First-principles data

When the neutral O vacancy in Fe₂Sr₂OS₂F₂ in I4/mmm (36 atoms per supercell) is calculated with GGA-PBEsol, the average outward displacement of the defect's nearest neighbors is -0.187 Å and the largest displacement of a host atom is 0.187 Å.

We ran r²SCAN on a neutral Sb vacancy in In3As2Sb in P63mc (36-atom cell) and found that its average outward displacement of the defect's nearest neighbors is -0.273 Å and its largest displacement of a host atom is 0.537 Å.

We ran HSE on a neutral W vacancy (4-fold site) in YAgW2O8 in C2/m (24-atom cell) and found that its average outward displacement of the defect's nearest neighbors is 0.365 Å and its largest displacement of a host atom is 0.584 Å.

We ran r²SCAN on the neutral Bi vacancy in Bi₂PdY₆ in P31m (27 atoms per supercell) and found that its average outward displacement of the defect's nearest neighbors is 0.025 Å and its largest displacement of a host atom is 0.124 Å.